formula & symmetry & system & method & remark & result \\
\hline
2H-tungsten(IV) sulfide & - & 2D sheet, N = 2 layers & rev-vdW-DF2 & - & hole mass (harmonic mean over directions) 1.016 m_e \\
sodium metaantimonite (NaSbO$_{2}$) & C2/c, no. 15 & - & PBE & - & hole mass (harmonic mean over directions) 1.077 m_e; shear modulus (Hill average) 17.58 GPa; Young's modulus (Hill average) 44.04 GPa; highest zone-centre vibration of the computed cell 571.1 cm⁻¹; Poisson's ratio (Hill average) 0.253; longitudinal speed of sound in a polycrystal 3.422 km/s \\
Al$_{3}$AsP$_{2}$O$_{12}$ & C2, no. 5 & - & r2SCAN & doubtful & hole mass (harmonic mean over directions) 7.363 m_e \\
silicon(IV) sulfide (SiS$_{2}$) & P4$_{2}$/nmc, no. 137 & 2D sheet, N = 2 layers & rSCAN & doubtful & hole mass (harmonic mean over directions) 0.627 m_e \\
1T-HfS2 & P-3m1 & sheet, 1 layer & r2SCAN & - & hole mass (harmonic mean over directions) 0.268 m_e \\
Al3Ga3As2Sb4 & C222 & - & RPBE & - & hole mass (harmonic mean over directions) 0.140 m_e \\
NaKHCl & I-4m2, no. 119 & - & PBE & - & hole mass (harmonic mean over directions) 4.845 m_e; highest zone-centre vibration of the computed cell 847.0 cm⁻¹ \\
TaReS4 & Pm & - & PBE+D3(BJ) & - & hole mass (harmonic mean over directions) 0.739 m_e; shear modulus (Hill average) 45.15 GPa; Young's modulus (Hill average) 109.3 GPa; Poisson's ratio (Hill average) 0.210 \\
Cd2Zn2SiGeS8 & C2/m & - & r2SCAN & - & hole mass (harmonic mean over directions) 1.071 m_e; energy of mixing from CdZnGeS4 and CdZnSiS4 in the Imma structure 0.360 meV/atom \\
ε-indium(II) selenide & - & 2D sheet, N = 2 layers & rSCAN & - & hole mass (harmonic mean over directions) 2.325 m_e \\
ordered Al$_{0.875}$Ga$_{0.125}$Te$_{0.375}$Se$_{0.375}$S$_{0.25}$ & Pm, no. 6 & - & r2SCAN & - & hole mass (harmonic mean over directions) 0.344 m_e \\
Mg$_{2}$Cd$_{2}$ZnHgTe$_{6}$ & C2, no. 5 & - & LDA+U & - & hole mass (harmonic mean over directions) 0.208 m_e \\
PtS2 & P-3m1 & sheet, 1 layer & rev-vdW-DF2 & - & hole mass (harmonic mean over directions) 1.808 m_e \\
ordered GaTe$_{0.25}$Se$_{0.25}$S$_{0.5}$ & Pm, no. 6 & - & LDA & doubtful: it relaxed to a cell whose proportions differ from the given one's by over 8% & hole mass (harmonic mean over directions) 0.531 m_e; shear modulus (Hill average) 10.62 GPa; Young's modulus (Hill average) 28.25 GPa; highest zone-centre vibration of the computed cell 371.9 cm⁻¹; Poisson's ratio (Hill average) 0.330; longitudinal speed of sound in a polycrystal 3.005 km/s \\
HfSSe & P2$_{1}$/m, no. 11 & 2D sheet, N = 3 layers & PBE+D3(BJ) & - & hole mass (harmonic mean over directions) 0.210 m_e \\
ordered Sn$_{0.125}$Ge$_{0.125}$Si$_{0.75}$O$_{2}$ & C2, no. 5 & - & PBEsol & doubtful & hole mass (harmonic mean over directions) 3.402 m_e \\
ZrSnN$_{2}$Cl$_{2}$ & C2/m, no. 12 & - & PBE+D3(BJ) & - & hole mass (harmonic mean over directions) 1.615 m_e \\
BaSrHfTiO6 & Pmmm & - & PBEsol & doubtful & hole mass (harmonic mean over directions) 1.280 m_e \\
CuAu-ordered In$_{0.5}$Ga$_{0.5}$P & P-4m2, no. 115 & - & PBEsol & - & hole mass (harmonic mean over directions) 0.159 m_e \\
orthorhombic germanium(II) sulfide & Pnma, no. 62 & 2D sheet, 1L nanosheet & GLLB-SC & - & hole mass (harmonic mean over directions) 0.399 m_e \\
1T-stannic selenide & P-3m1, no. 164 & 2D sheet, 1L nanosheet & rev-vdW-DF2 & - & hole mass (harmonic mean over directions) 0.364 m_e \\
ordered Ba$_{1.5}$Sr$_{0.5}$ZrSnO$_{6}$ & I4mm, no. 107 & - & PBEsol & doubtful & hole mass (harmonic mean over directions) 1.377 m_e \\
diantimony triselenide (Sb$_{2}$Se$_{3}$) & Pnma, no. 62 & 2D sheet, 1L nanosheet & LDA & - & hole mass (harmonic mean over directions) 0.559 m_e \\
indium(II) sulfide (InS) & C2/m, no. 12 & 2D sheet, N = 2 layers & r2SCAN+D4 & - & hole mass (harmonic mean over directions) 1.249 m_e \\